Formula; Case; Functional; Resulting in-plane strain in the transverse direction [%]
In6TeSSe4; sheet, +3.2% uniaxial strain in its plane, at right angles to a shortest lattice vector; r²SCAN; -0.797
Hf2Zr2Se4Te3S; two-dimensional (2D) nanosheet, -2% uniaxial strain along the shortest lattice vector; GGA-PBEsol; 0.412
TiMoTe4; two-dimensional (2D) nanosheet, -1% uniaxial strain along the shortest lattice vector; GGA-PBEsol; 0.050
W2MoS5Se; sheet, +0.5% uniaxial strain along a shortest lattice vector; GGA-PBEsol; -0.102